Computed values

BaYPt2Ga2 [P-3m1] / DFT-r2SCAN / mean atoms-in-molecules (AIM) charge on Ba 1.29 e / mean atoms-in-molecules (AIM) charge on Y 1.77 e / mean atoms-in-molecules (AIM) charge on Pt -1.58 e / mean atoms-in-molecules (AIM) charge on Ga 0.05 e
MgIn4GeSe8 [R3m] / r2SCAN+rVV10 / mean atoms-in-molecules (AIM) charge on Mg 1.65 e / mean atoms-in-molecules (AIM) charge on In 1.24 e / mean atoms-in-molecules (AIM) charge on Ge 0.80 e / mean atoms-in-molecules (AIM) charge on Se -0.93 e
Cu₂Zn [I4₁/amd] / DFT-r2SCAN / mean atoms-in-molecules (AIM) charge on Cu -0.10 e / mean atoms-in-molecules (AIM) charge on Zn 0.19 e
Ba₃ScBi₃ [P2₁/c] / r2SCAN+rVV10 / mean atoms-in-molecules (AIM) charge on Ba 1.30 e / mean atoms-in-molecules (AIM) charge on Sc 1.47 e / mean atoms-in-molecules (AIM) charge on Bi -1.78 e